Computed values

We ran r2SCAN on Li3Lu2ScPt3Sn3 [Imm2] (remark: doubtful) and found that its directional harmonic mean hole mass ⟨1/m<sub>h</sub>*⟩⁻¹ is 0.254 m₀.